Calculated properties

| crystal | symmetry | system | theory | remark | formation energy [eV] |
|---|---|---|---|---|---|
| ScZn3InO6 | R3m | neutral V_{Zn} (site 3 of 3), 33-atom cell, from the pure elements | DFT-r2SCAN | doubtful: the cell, or its vacuum, may be too small for this result | 5.51 |
| ScCu2Zn10 | P-1 | neutral V_{Zn} (14-fold site), 26-atom cell, from the pure elements | SevenNet-0 (machine-learned potential) | - | 0.80 |